single Sn adatom on monolayer WS2
functional: rev-vdW-DF2
remark: the same calculation in r2SCAN+rVV10 missed its lab check on metal adatoms
E_ads (vs. isolated atom, negative = bound): -1.035 eV

individual W atom on the (110) surface of V
functional: RPBE
remark: the same calculation in r2SCAN+rVV10 missed its lab check on metal adatoms; the slab's magnetism may be an artefact
E_ads (vs. isolated atom, negative = bound): -5.972 eV

chlorine adatom on aluminum (110)
functional: RPBE
remark: not checked against measurements
E_ads (vs. isolated atom, negative = bound): -3.631 eV

Co/InP(110) (single adatom, bare surface)
functional: r2SCAN+rVV10
remark: this method missed its lab check on metal adatoms; the adatom is only metastable, as it can enter the surface; the adatom is metastable, as it's lower once it enters or rearranges the surface; it lies within the top layers, so is no ordinary adatom
E_ads (vs. isolated atom, negative = bound): -2.920 eV